Computed values

Q: What does r2SCAN+rVV10 give for a wurtzite Al0.67Sc0.33N(0001) capacitor with short-circuited Pt(111) electrodes (8 cation planes thick, ordered alloy with zigzag chains of the rarer cation, fcc Pt strained to fit the film, abrupt single-domain model, with Si in place of all the outermost cations at its top interface, at the top electrode) (remark: this method missed its lab check; an electrode reconstructed; includes any change in the interface's bonding)?
A: The electron barrier change ΔΦn upon polarization switching (away from the electrode minus toward it) is -0.70 eV, the n-type SBH difference between polarization states (away from minus toward the electrode, scaled to large film thickness) is -0.68 eV and the effective screening length λ_eff is -0.028 Å.

Task: estimate the LAK on r2SCAN geometries result for a Ga atom (bonded to 4 O; 3.12 Å from the defect) at an O vacancy holding two H (charge 0; as two H on metals; the missing O was bonded to 3 In; nearest metals In at 1.7 Å, In at 2.3 Å, In at 2.3 Å, In at 3.1 Å and In at 3.6 Å) in amorphous oxide with a metal composition of In:Ga:Zn = 10:1:1 (remark: such values missed their lab check; a learned potential made the glass; the sign means little, as η is near 1).
Answer: ⁷¹Ga quadrupolar coupling constant C_Q -14.3 MHz